1. Co2Pd2Mn [R3m], -2.4% biaxial strain in the (0001) plane: DFT (PBEsol) (remark: doubtful) DOS near E_F (about ±0.2 eV) 1.354 states/eV per atom, maximum local spin moment 2.807 μB, strain-induced change in total energy 14.63 meV atom⁻¹
2. Li2F [P-3m1]: optB88-vdW (remark: doubtful) DOS near E_F (about ±0.2 eV) 0.132 states/eV per atom